First-principles data

Q: What does r²SCAN give for antipolar orthorhombic (Pbca) ZrO2 with Al on 6.25% of the cation sites and Ta on 6.25% of the cation sites (clamped to the polar phase's (001) plane at 0% biaxial strain, in its own lowest orientation, one quasi-random Zr28Al2Ta2O64 cell) (remark: not checked against measurements)?
A: The energy relative to the polar Pca21 film is 23.5 meV per formula unit.

Q: What does HSE06 on r2SCAN+rVV10 geometries give for monoclinic P21/c Hf₀.₅Zr₀.₅O₂ with 12.5% cation-site La doping and 3.12% of O sites vacant for charge compensation (coherent with the (111) plane of the polar phase at +2% biaxial strain, in its own most stable orientation, one SQS supercell (Hf₁₄Zr₁₄La₄O₆₂)) (remark: not checked against measurements; the polar phase is strongly distorted)?
A: The energy relative to the polar Pca21 film is 16.0 meV per formula unit.